A Zn atom (with a share of the trapped electrons; neighbours O at 1.97, 2.04 and 2.05 Å; nearest metal Ga at 2.50 Å; 4.31 Å from the defect) at interstitial H (charge -1; as a hydroxyl; nearest metals Ga at 2.2 Å, Zn at 2.3 Å, Ga at 2.7 Å, Ga at 2.7 Å and In at 3.0 Å) in InGaZnO<sub>4</sub> in the amorphous phase was studied in r2SCAN (remark: a learned potential made the glass; metals trap two of the electrons, and in HSE06 such forms are almost never as stable as charge +1), where its gain of s electrons in the atom's sphere (relative to the same atom without the defect) equals 0.08.

Within optB88-vdW//r²SCAN+rVV10, MoO2Cl2 adsorbed on a full inhibitor layer of dichlorodimethylsilane (bound by SiMe2Cl2 + H* → SiC2H6Cl* + HCl; 2.8 per nm²) on amorphous SiO<sub>2</sub> surface bearing 4.1 OH groups per nm² (1.45 nm² supercell) (remark: not checked against measurements; one patch of a glass that a learned potential made; the slab has a lower form) is found to have a molecular adsorption energy (negative if bound) of -0.55 eV.